First-principles data

DFT (r2SCAN) run on TaTi2 in Cmmm finished: ΔH_f = 0.1 eV atom⁻¹
DFT (PBEsol) run on LiZrRhSi in F-43m finished: ΔH_f = -0.8 eV atom⁻¹